First-principles data

Li4MnTe4 (I-42m); PBEsol+SOC; magnetic moment per atom 0.34 μB/atom
MnIr2Sn (Fm-3m), in the MnIr2Ga lattice; r2SCAN meta-GGA; magnetic moment per atom 1.25 μB/atom
Co3Rh5 (P4/mmm), in the Co3Pd5 lattice; TASK; magnetic moment per atom 1.41 μB/atom
MnFe4Co15 (P4/mmm); SOGGA; magnetic moment per atom 1.86 μB/atom
MnAl2Ga (P63/mmc), spins 90° spiral; GGA-PBEsol; magnetic moment per atom 0.00 μB/atom
Co3AsO8 (R-3m), at p = 20 GPa; DFT-LDA; magnetic moment per atom 0.16 μB/atom
Ba2MnSeO6 (P4/mmm), in the Ba2MnTeO6 lattice; r2SCAN meta-GGA; magnetic moment per atom 0.36 μB/atom
Ta2Cr2AlC3 (P6_3/mmc), under biaxial strain of +1% in the (0001) plane, other dimensions fixed; MGGAC; magnetic moment per atom 0.40 μB/atom
Co3Ga (Fm-3m); r2SCAN meta-GGA; magnetic moment per atom 1.25 μB/atom
ZrMnGaC (P-6m2); GGA-PBEsol; magnetic moment per atom 0.32 μB/atom
CeAu2Ga2 (I4/mmm); GGA-PBEsol (remark: doubtful); magnetic moment per atom 0.15 μB/atom
Mg3NiO4 (Cmmm); DFT-LDA; magnetic moment per atom 0.00 μB/atom